DFT results

Compound, Symmetry, Functional, Magnetic moment [μB/atom]
Ni3SnGe (nickel tin germanide), R-3m, DFT-r2SCAN, 0.0